Computed values

With optB88-vdW//r²SCAN+rVV10, we obtain for the reaction O-[C3H9Si]* + Mo(NtBu)2(NMe2)2 → O-Mo(NtBu)2(NMe2)* + [C3H9Si]NMe2 (Mo(NtBu)2(NMe2)2 = bis(tert-butylimido)bis(dimethylamido)molybdenum) at a full inhibitor layer of (dimethylamino)trimethylsilane (bound by SiMe3(NMe2) + H* → SiC3H9* + C2H7N; 2.8 per nm²) on amorphous SiO2 with 4.1 OH per nm² (1.45 nm² cell) (remark: not checked against measurements; one patch of a glass that a learned potential made; the slab has a lower form) an energy change of reaction from isolated reactants to adsorbed products of 0.95 eV and an energy of the separated products relative to the separated reactants of -0.04 eV.
Calculations on a 5-layer stack of GaSe in AbbA CaaC AbbA CaaC AbbA stacking (site order: bottom to top, uppercase = anion) with rev-vdW-DF2 (remark: not checked against measurements) yield a site-averaged electrostatic potential difference φ_2 − φ_1 (layers indexed bottom to top) of 37.5 mV, a site-averaged electrostatic potential difference φ_3 − φ_2 (layers indexed bottom to top) of -24.8 mV, a site-averaged electrostatic potential difference φ_4 − φ_3 (layers indexed bottom to top) of 24.8 mV and a site-averaged electrostatic potential difference φ_5 − φ_4 (layers indexed bottom to top) of -37.5 mV.
Calculations on I atom transfer from adsorbed SiH3I to the Si-terminated NiSi2(111) surface, leaving SiH3* with rev-vdW-DF2 (remark: not checked against measurements) yield a Δ_rE for separately adsorbed species of -1.00 eV.
With RPBE//rev-vdW-DF2, we obtain for Rh(acac)2 adsorbed on Si-terminated MnP-type RhSi(011) (axes b < a < c) (acac: acetylacetonate) (remark: the same calculation in rev-vdW-DF2 missed its lab check) a reaction energy to form it from solid rhodium and gaseous CH4, H2O and H2 of 11.92 eV.